Computed values

GGA-PBEsol gives ordered In0.2Al0.8As0.6Sb0.4 (space group Imm2, #44) a longitudinal sound speed in the polycrystalline material of 4.861 km s⁻¹, a vt (polycrystal) of 2.696 km s⁻¹ and a θD from elastic constants of 300.3 K. r2SCAN+SOC gives Sc3Sb2Se (space group Immm, #71) (-3.6% uniaxial strain along [100], other dimensions held) a DOS within ~0.2 eV of EF of 0.348 states/eV per atom, a strain energy of 13.30 meV atom⁻¹ and a uniaxial stress σ (positive in tension) of -5.184 GPa. GGA-PBEsol predicts that TiNbGeC (space group P63mc, #186) has a lowest ω_opt(Γ) (< 0 if imaginary) of 93.82 cm-1, a basal-plane ρe-ph at room temperature of 18.22 micro-ohm cm, a phonon contribution to the c-axis resistivity at room temperature of 37.05 micro-ohm cm, a λe-ph of 0.466 and a mean free path le of conduction electrons at room temperature of 5.600 nm. BEEF-vdW predicts that Ta3Mo2Rh (space group P4/mmm, #123) has a cell volume per atom of 17 A^3/atom. DFT-LDA gives Na2AcBiSe4 (space group P2/m, #10) a calculated VBM–CBM gap of 1.3 eV. N12 gives CuAu-type NbIr (+1.6% biaxial strain in the (110) plane) a calculated VBM–CBM gap of 0.0 eV. As measured, unstrained NbIr (phase not stated) has a band gap of 0 eV (a metal, no gap). SevenNet-0 (machine-learned potential) gives CoNi2 (space group I4/mmm, #139) (-0.5% biaxial strain in the (001) plane) a strain energy of 0.348 meV atom⁻¹ and a ⟨σ∥⟩ (tension positive) of -1.056 GPa. HSE gives bismuth oxyselenide (Bi2O2Se) (space group I4/mmm, #139) (+3% biaxial strain in the (100) plane) (remark: without LO-TO splitting) a highest Γ-point phonon frequency of 426 cm-1.